tetragonal Br5Hg2I4Tl5 [I4/mcm] by HSE => calculated band gap 2.80 eV
monoclinic La2Na3Te6Tm [C2/m] by HSE (remark: 4f levels left out) => calculated band gap 1.99 eV
orthorhombic Pt3Rb2S6U [Fmmm] by HSE => calculated band gap 2.14 eV
monoclinic AgCN6O2 [P2/c] by HSE => calculated band gap 3.50 eV
orthorhombic C9H9ClO [Fdd2] by HSE => calculated band gap 4.14 eV
monoclinic calcium carbonate [P2_1] by HSE => calculated band gap 6.95 eV
hexagonal As2CaPt2Zr [P6_3/mmc] by HSE => calculated band gap 0.00 eV
trigonal F6KNaPd [P312] by HSE => calculated band gap 4.67 eV
monoclinic FO5V3 [Pc] by HSE => calculated band gap 1.69 eV
monoclinic LiPaPdTe3 [P2_1/m] by HSE => calculated band gap 0.58 eV
monoclinic AgBa3Cu17P6 [C2/m] by r²SCAN => calculated band gap 0.00 eV
triclinic C24H20Cl2CuN4O4 [P-1] by r²SCAN+rVV10 => calculated band gap 1.54 eV
triclinic F17La5Sr [P1] by HSE => calculated band gap 8.88 eV
monoclinic AuHfSi [C2/m] by r²SCAN => calculated band gap 0.00 eV
monoclinic CsCrUO6(OH)·H2O [P2_1/c] by HSE => calculated band gap 3.89 eV
Ag3BrCl3 [P21/m] by HSE => calculated band gap 0.00 eV
trigonal As2PtS6Tl2 [P-3] by HSE => calculated band gap 1.51 eV
trigonal Br6KTlU [P-31c] by HSE => calculated band gap 2.95 eV
hexagonal Ba5Mg18Si13 [P-62m] by r²SCAN => calculated band gap 0.00 eV
monoclinic AuFrS3Si [C2/m] by r²SCAN+rVV10 => calculated band gap 2.29 eV
GdYBr6 [C2] by HSE => calculated band gap 4.64 eV
rhombohedral CsI6Pa [R-3m] by HSE => calculated band gap 2.21 eV
YbH2 [Fm-3m] by HSE => calculated band gap 0.00 eV
tetragonal AuKSe2 [P4/mbm] by HSE => calculated band gap 1.59 eV
monoclinic CrKLiSe3 [P2_1/m] by HSE => calculated band gap 0.00 eV
Cs2NbCl4F2 [C2/m] by HSE => calculated band gap 2.56 eV
tetragonal MgPd6Te [P4/mmm] by HSE => calculated band gap 0.00 eV
monoclinic BiF5Mg [C2/c] by HSE => calculated band gap 6.46 eV
orthorhombic At5ClZr2 [Amm2] by r²SCAN+rVV10 => calculated band gap 0.14 eV
Mg4Ag2Au3 [C2/m] by r²SCAN => calculated band gap 0.00 eV
tetragonal F2HTl [I4/mcm] by r²SCAN => calculated band gap 3.84 eV
monoclinic Br4CClSc2Y2 [C2/m] by r²SCAN+rVV10 => calculated band gap 0.00 eV